Calculated properties

| Crystal | Space group | System | Functional | Computed band gap [eV] |
|---|---|---|---|---|
| PtRu8 intermetallic | #139 | - | HSE06 | 0.0 |
| C5H5Br5 | #14 | at 2 GPa | HSE06+D3(BJ) | 4.8 |
| Nb3Al2 intermetallic | #127 | - | r2SCAN | 0.0 |
| magnesium lead tin telluride MgPbSnTe3 | #156 | +3% uniaxial strain along [0001], other dimensions held | r²SCANh | 0.5 |
| cesium scandium sulfide CsScS2 | #194 | - | vdW-DF3-opt2 | 1.6 |
| C6H10Cl4N4Pd | #2 | - | HISS | 4.4 |
| PdTe2Br6 | #2 | - | rVV10 | 0.8 |
| magnesium manganese telluride MgMn5Te6 | #156 | - | MN15 | 3.1 |